First-principles data

Task: estimate the PBEsol+SOC result for rhombohedral AlInSb2 (No. 160) (-3% strain along the [0001] axis, no transverse cell relaxation).
Answer: calculated smallest direct gap 0.147 eV

Q: What does DFT-HSE06 give for hexagonal Ba2CsAsBr2 (No. 187) ((0001) plane strained biaxially by +0.75%)?
A: The calculated smallest direct gap is 1.526 eV.

Task: estimate the DFT-r2SCAN result for thenardite (sodium sulfate) (No. 70) ((001) plane strained biaxially by +1.5%).
Answer: calculated smallest direct gap 5.913 eV

Task: estimate the HSE03 result for monoclinic In2Sc2GaYN6 (No. 5) (at 2 gigapascals).
Answer: calculated smallest direct gap 2.579 eV